HSE06 ΔSCF predicts that a Ga atom (bonded to 1 Ga at 2.37 Å and 3 As at 2.48 to 2.50 Å; bonded to the added Ga; 6.3 Å into the Al0.25Ga0.75As from the interface) at Ga on As's site (charge -2; 5.0 Å into the Al0.25Ga0.75As from the interface) in a stack of commensurately strained Al0.25Ga0.75As on (001) GaAs (remark: atoms' shifts narrowly missed their lab check; one small model of the interface; the alloy is an ordered stand-in) has a core-level Ga 2p binding-energy shift (relative to the same atom without the defect) of -1.29 eV.
HSE06 ΔSCF on r²SCAN geometries predicts that a Ga atom (neighbours O at 1.83, 1.85 and 1.87 Å; H at 1.55 Å; nearest metal Ga at 3.08 Å; 1.55 Å from the defect) at an O vacancy holding one H (charge -1; as H on metal; the missing O was bonded to 3 Ga and 1 Zn; nearest metals Ga at 1.6 Å, Ga at 1.7 Å, Ga at 2.3 Å, Zn at 2.6 Å and Ga at 3.4 Å) in amorphous Ga-Zn oxide (Ga:Zn = 5:1) (remark: not checked against measurements; a learned potential made the glass; metals trap two of the electrons; without the cell's charged background, about 0.2 eV higher per unit of positive charge) has a core-level Ga 2p binding-energy shift (relative to its element's mean in the defect-free film) of -0.35 eV.
r²SCAN ΔSCF predicts that a Ge-for-Ga substitution next to a F-for-O substitution in monoclinic gallia (charge 0, on the O site with 3 Ga at 1.84 to 1.94 Å and the Ga site with 4 O at 1.84 to 1.87 Å, atom: Ga with 1 F at 1.84 Å and 5 O at 1.87 to 2.21 Å, 1.8 Å from the defect) (remark: such values missed their lab check, which had only other elements) has a core-level Ga 2p binding-energy shift (relative to the same site in the perfect crystal) of 0.20 eV, a core-level Ga 2p binding-energy shift (relative to the mean over Ga's sites in the perfect crystal) of 0.15 eV, an initial-state part of the Ga 2p shift (relative to the same site in the perfect crystal) of 0.18 eV and a final-state (screening) part of the Ga 2p shift (relative to the same site in the perfect crystal) of 0.02 eV.
LAK ΔSCF on r²SCAN geometries predicts that a Ga atom (neighbours O at 1.86, 1.89 and 1.93 Å; H at 1.53 Å; nearest metal Ga at 3.12 Å; 1.53 Å from the defect) at interstitial H (charge -1; as H on metal; nearest metals Ga at 1.5 Å, Ga at 2.7 Å, Ga at 2.8 Å, Ga at 2.9 Å and Ga at 3.1 Å) in amorphous indium gallium oxide with an atomic In:Ga ratio of 1:5 (remark: not checked against measurements; a learned potential made the glass; usually not the lowest form at this charge; without the cell's charged background, about 0.2 eV higher per unit of positive charge) has a core-level Ga 2p binding-energy shift (relative to its element's mean in the defect-free film) of -0.19 eV.
HSE06 ΔSCF on r²SCAN geometries gives a N-for-O substitution next to a Ga-for-Zr substitution in m-zirconium oxide (charge +2, on the O site with 3 Zr at 2.05 to 2.16 Å, atom: Ga with 4 O at 1.89 to 1.99 Å and 1 N at 1.91 Å, part of the defect) (remark: such values missed their lab check, which had only other elements) a core-level Ga 2p binding-energy shift (relative to Ga on Zr's site at charge -1) of 0.48 eV.
HSE06 ΔSCF on r²SCAN geometries gives a Ga atom (neighbours O at 1.82, 1.88, 1.90, 2.02 and 2.16 Å; nearest metal Zn at 2.91 Å) in amorphous In-Ga-Zn oxide (In:Ga:Zn = 5:1:6) (defect-free, quenched sample 6) (remark: not checked against measurements; a learned potential made the glass) a core-level Ga 2p binding-energy shift (relative to its element's mean in the defect-free film) of -0.01 eV.
HSE06 ΔSCF on r²SCAN geometries gives a Ga atom (neighbours O at 1.88, 1.90, 1.95 and 2.18 Å; H at 1.68 Å; nearest metal In at 3.14 Å; 1.68 Å from the defect) at interstitial H (charge -1; as H on metal; nearest metals Ga at 1.7 Å, In at 1.9 Å, Ga at 3.0 Å, In at 3.2 Å and In at 3.4 Å) in amorphous In-Ga oxide (In:Ga = 2:1) (remark: not checked against measurements; a learned potential made the glass; the structure isn't a minimum in HSE06; usually not the lowest form at this charge; without the cell's charged background, about 0.2 eV higher per unit of positive charge) a core-level Ga 2p binding-energy shift (relative to its element's mean in the defect-free film) of -0.18 eV.
r²SCAN ΔSCF predicts that a Ga atom (with a share of the trapped electrons; neighbours O at 1.84, 1.84 and 1.89 Å; nearest metal In at 2.74 Å; 1.67 Å from the defect) at an O vacancy with one H 3.6 Å away (charge -1; as H on metal; the missing O was bonded to 3 In; the metals nearest to the vacant site are Ga at 1.7 Å, In at 1.7 Å, In at 2.3 Å, In at 3.1 Å and In at 3.1 Å) in amorphous In-Ga-Zn-O (In:Ga:Zn = 3:1:1) (remark: not checked against measurements; a learned potential made the glass; it may ionize in a larger cell; metals trap two of the electrons, and in HSE06 such forms are almost never as stable as charge +1; without the cell's charged background, about 0.2 eV higher per unit of positive charge) has a core-level Ga 2p binding-energy shift (relative to its element's mean in the defect-free film) of -0.69 eV.
r²SCAN ΔSCF on HSE06 geometries gives a Ga atom (bonded to 4 O at 1.81 to 1.95 Å; 3.4 Å from the defect's centre; 3.6 Å into the amorphous InGaZnO4 from the interface) at an O vacancy with 2 N in place of 2 O beside it (charge 0; 1.0 Å into the amorphous InGaZnO4 from the interface) in a stack of amorphous SiO2 on amorphous InGaZnO4 (remark: atoms' shifts narrowly missed their lab check; one small model of the interface; includes a wider rearrangement of the stack) a core-level Ga 2p binding-energy shift (relative to the same atom without the defect) of 0.17 eV.
r²SCAN ΔSCF gives Ga on Mg's site next to Li on Mg's site in MgO (Fm-3m) (charge 0, atom: Ga with 6 O at 1.99 to 2.08 Å, part of the defect) (remark: such values missed their lab check, which had only other elements) a core-level Ga 2p binding-energy shift (relative to Ga on Mg's site at charge +1) of -0.44 eV, an initial-state part of the Ga 2p shift (relative to Ga on Mg's site at charge +1) of -0.44 eV and a final-state (screening) part of the Ga 2p shift (relative to Ga on Mg's site at charge +1) of 0.00 eV.
r²SCAN ΔSCF predicts that a Ga atom (neighbours O at 1.87, 1.88, 1.90, 1.91 and 2.15 Å; nearest metal Zn at 3.02 Å) in amorphous In-Ga-Zn-O (In:Ga:Zn = 3:2:1) (defect-free quenched configuration #6) (remark: not checked against measurements; a learned potential made the glass) has a core-level Ga 2p binding-energy shift (relative to its element's mean in the defect-free film) of -0.12 eV.
LAK ΔSCF on r²SCAN geometries predicts that a Ga atom (neighbours O at 1.84, 1.88 and 1.90 Å; H at 1.51 Å; nearest metal In at 2.85 Å; 1.51 Å from the defect) at an O vacancy holding one H (charge -1; as H on metal; the missing O was bonded to 1 In and 2 Ga; nearest metals Ga at 1.7 Å, Ga at 1.9 Å, In at 2.2 Å, In at 3.2 Å and Ga at 3.5 Å) in amorphous indium gallium oxide with an atomic In:Ga ratio of 1:2 (remark: not checked against measurements; a learned potential made the glass; the structure isn't a minimum in HSE06; metals trap two of the electrons, and in HSE06 such forms are almost never as stable as charge +1; without the cell's charged background, about 0.2 eV higher per unit of positive charge) has a core-level Ga 2p binding-energy shift (relative to its element's mean in the defect-free film) of -0.42 eV.
r²SCAN ΔSCF gives a Ga atom (neighbours O at 1.83, 1.86, 1.88 and 1.91 Å; nearest metal Ga at 2.84 Å; 2.13 Å from the defect) at an O vacancy (charge +2; the missing O was bonded to 1 Ga and 2 Zn; nearest metals Zn at 2.1 Å, Ga at 2.1 Å, Zn at 2.9 Å, In at 2.9 Å and Ga at 3.1 Å) in amorphous InGaZnO4 quenched at 3 K/ps (remark: not checked against measurements; a learned potential made the glass; includes a lasting rearrangement of the glass; without the cell's charged background, about 0.2 eV higher per unit of positive charge) a core-level Ga 2p binding-energy shift (relative to its element's mean in the defect-free film) of 0.47 eV.
r²SCAN ΔSCF predicts that a Ga atom (with a share of the trapped electrons; neighbours O at 1.88, 1.99, 2.09 and 2.12 Å; nearest metal Ga at 2.52 Å; 2.5 Å from the defect) at interstitial H (charge -1; as a hydroxyl; nearest metals Ga at 2.4 Å, Ga at 2.5 Å, Ga at 2.6 Å, Ga at 2.8 Å and Zn at 3.0 Å) in amorphous Ga-Zn oxide (Ga:Zn = 2:1) (remark: not checked against measurements; a learned potential made the glass; metals trap two of the electrons; includes a lasting rearrangement of the glass; without the cell's charged background, about 0.2 eV higher per unit of positive charge) has a core-level Ga 2p binding-energy shift (relative to its element's mean in the defect-free film) of -0.30 eV.
HSE06 ΔSCF on r²SCAN geometries predicts that a Ga atom (neighbours O at 1.83, 1.88 and 1.88 Å; H at 1.58 Å; nearest metal Zn at 2.99 Å; 1.58 Å from the defect) at interstitial H (charge -1; as H on metal; nearest metals Ga at 1.6 Å, Ga at 2.1 Å, In at 3.1 Å, Ga at 3.3 Å and Ga at 3.4 Å) in amorphous In-Ga-Zn oxide (In:Ga:Zn = 1:4:1) (remark: not checked against measurements; a learned potential made the glass; usually not the lowest form at this charge; includes a lasting rearrangement of the glass; without the cell's charged background, about 0.2 eV higher per unit of positive charge) has a core-level Ga 2p binding-energy shift (relative to its element's mean in the defect-free film) of 0.14 eV.
r²SCAN ΔSCF predicts that a Ga atom (with a share of the trapped electrons; neighbours O at 1.84, 1.87 and 1.90 Å; nearest metal Zn at 2.45 Å; 2.87 Å from the defect) at an O vacancy holding one H (charge -1; as H on metal; the missing O was bonded to 2 In and 2 Zn; nearest metals In at 2.2 Å, In at 2.3 Å, Zn at 2.4 Å, Ga at 2.9 Å and Zn at 3.0 Å) in amorphous In-Ga-Zn-O (In:Ga:Zn = 2:1:3) (remark: not checked against measurements; a learned potential made the glass; it may ionize in a larger cell; metals trap two of the electrons, and in HSE06 such forms are almost never as stable as charge +1; without the cell's charged background, about 0.2 eV higher per unit of positive charge) has a core-level Ga 2p binding-energy shift (relative to its element's mean in the defect-free film) of -0.89 eV.